DFT results

- Ru(PF3)5(g) + 15 CH3CH(CH3)OH(g) → Ru(s) + 15 CH3C(CH3)O(g) + 5 PH3(g) + 15 HF(g): optB88-vdW//rev-vdW-DF2 (remark: this method missed its lab check, putting depositions too far uphill) electronic energy change of the reaction, ΔE 20.38 eV, free energy of reaction, ΔGr, at 200 °C and a partial pressure of 1 bar for each gas 2.80 eV, free energy of reaction, ΔGr, at 300 °C and a partial pressure of 1 bar for each gas -0.29 eV, free energy of reaction, ΔGr, at 400 °C and a partial pressure of 1 bar for each gas -3.39 eV
- dissociation step *Mo(CO)3 → *Mo(CO)2 + *CO on the (110) facet of Mo: optB88-vdW//rev-vdW-DF2 (remark: the same calculation in rev-vdW-DF2 missed its lab check) forward activation barrier from the adsorbed reactant 0.38 eV
- clean (010) face of orthorhombic NiSi (Pnma, shortest axis b), F atom (bonded to Mo, and to Ni of the surface) of intact adsorbed MoF6, coverage 0.89 × 10¹⁴ cm⁻²: r2SCAN ΔSCF on r2SCAN+rVV10 geometries (remark: not checked against measurements; the thin slab distorts; the surface is metastable, as it has a lower form; partly dissociated, with a bond stretched by over 18%; at best metastable, as a reacted form is lower) F 1s core-electron binding energy shift (ΔCEBE) relative to F bound to Mo in an isolated MoF6 molecule once the adsorbate-free substrate's work function is added -4.11 eV, initial-state contribution to the F 1s core-level shift relative to F bonded to Mo in gas-phase MoF6, with the work function of the adsorbate-free surface added -1.73 eV, screening term in ΔEB(F 1s) relative to Mo-bound F in MoF6(g), with the adsorbate-free work function φ added to the Fermi-referenced EB -2.38 eV
- MoSi2 [I4/mmm], Pt migration by the vacancy mechanism, on Mo's site, paired with a vacancy of Mo: PBEsol on r2SCAN geometries (remark: not checked against measurements; an upper bound; activation energies built on it missed their lab check) barrier to migration parallel to the (001) plane 6.14 eV, upper bound on the barrier to 3D long-range migration, Em 7.08 eV, E_saddle,max (solute hops) − E_min (solute–vacancy pair) 4.84 eV